F2 O1 Sn2 (space group C2/m, no. 12) was studied in r2SCAN+rVV10, where its percent change of axes for 1 percent of volume (a) equals 0.26, its percent change of axes for 1 percent of volume (b) equals 0.53 and its percent change of axes for 1 percent of volume (c) equals 0.18.

Al1 In1 Se2 Te2 Zn1 (space group P1, no. 1) was studied in hybrid DFT (HSE06), where its electronic permittivity equals 7.02, its refractive index equals 2.65, its birefringence equals 0.060, its reflectance below the gap equals 0.204 and its electronic polarisability equals 31.8 Å³ per formula unit.

Within HSE06 + spin-orbit coupling, holes in Rh1 Si1 (space group P2$_{1}$/c, no. 14) is found to have a highest power factor over relaxation time (300 K) of 2.5 ×10¹⁰ W/(m K² s), a highest power factor over relaxation time (600 K) of 8.1 ×10¹⁰ W/(m K² s) and a highest power factor over relaxation time (900 K) of 17 ×10¹⁰ W/(m K² s).

CaIrF6 (space group R-3) was studied in DFT (r2SCAN), where its net magnetic moment equals 0.12 μB/atom.

As1 O4 Sc1 (space group Cmcm, no. 63) was studied in DFT (r2SCAN), where its vibrational free energy (50 K) equals 76 meV/atom, its vibrational free energy (100 K) equals 75 meV/atom, its vibrational free energy (200 K) equals 67 meV/atom, its vibrational free energy (298 K) equals 53 meV/atom, its vibrational free energy (600 K) equals -26 meV/atom and its vibrational free energy (1000 K) equals -185 meV/atom.

Electrons as charge carriers in Mg3 O14 P2 Pb3 Te1 (space group P321, no. 150) was studied in HSE06 + spin-orbit coupling, where its Seebeck coefficient at 300 K (doping 1e+18 per cm³) equals -424 μV/K, its Seebeck coefficient at 300 K (doping 1e+19 per cm³) equals -232 μV/K and its Seebeck coefficient at 300 K (doping 1e+20 per cm³) equals -79 μV/K.

Within DFT (r2SCAN), N6 Sc5 Y1 (space group C2/m, no. 12) is found to have a formation energy of -2.10 eV/atom.

The O 1s level in O4 Sn2 Ti1 (space group P4$_{2}$/mbc, no. 135) (reference: IrO2, in space group 136) was studied in DFT (r2SCAN), where its binding energy from the valence band top equals 529.38 eV, its binding energy shift equals -0.62 eV, its initial state part of the shift equals -1.56 eV and its screening part of the shift equals 0.94 eV.